Fe1 Nb1 O4 [Cmmm, orthorhombic], biaxially strained by +2% in the (001) plane / CHGNet 0.3.0 (machine-learned potential) (remark: not the ground state) / ΔE vs. the undeformed cell: 7.643 meV/atom / average in-plane stress (σ_xx + σ_yy)/2 (tensile > 0): 5.209 GPa
Al4 S1 Se2 Te1 [P3m1, trigonal], biaxially strained by -0.75% in the (0001) plane / PBE+D2 / ΔE vs. the undeformed cell: 1.038 meV/atom / average in-plane stress (σ_xx + σ_yy)/2 (tensile > 0): -0.890 GPa
Ba2 O6 Ti1 Zr1 [P4/mmm, tetragonal], uniaxial [001] strain of -1% / rigid-ion Morse (force field) / ΔE vs. the undeformed cell: 1.124 meV/atom / uniaxial tensile stress (negative in compression): -2.636 GPa
O1 Os1 Sn1 [Pmn2₁, orthorhombic], biaxially strained by -1.2% in the (001) plane / MACE-MPA-0+D3(BJ) (machine-learned potential) (remark: doubtful: it relaxed to a cell whose proportions differ from the given one's by over 8%) / ΔE vs. the undeformed cell: 2.374 meV/atom / average in-plane stress (σ_xx + σ_yy)/2 (tensile > 0): -2.170 GPa
InGaAs2 [Cm], +0.8% uniaxial strain along [010] / PET-OMat-S+D3(BJ) (machine-learned potential) / ΔE vs. the undeformed cell: 0.422 meV/atom / uniaxial tensile stress (negative in compression): 0.646 GPa
B2 C2 Cd3 Sn3 [P6̄m2, hexagonal], biaxially strained by -0.8% in the (0001) plane / SevenNet-l3i5 (machine-learned potential) / ΔE vs. the undeformed cell: 1.077 meV/atom / average in-plane stress (σ_xx + σ_yy)/2 (tensile > 0): -1.196 GPa
C [Fd3̄m, cubic], uniaxial [001] strain of +1.5% / PET-MAD-S 1.6 (machine-learned potential) / ΔE vs. the undeformed cell: 3.890 meV/atom / uniaxial tensile stress (negative in compression): 14.67 GPa
Hf1 N2 Ti1 [C2/m, monoclinic], biaxially strained by +4.5% in the (100) plane / MACE-MPA-0 (machine-learned potential) / ΔE vs. the undeformed cell: 56.63 meV/atom / average in-plane stress (σ_xx + σ_yy)/2 (tensile > 0): 18.51 GPa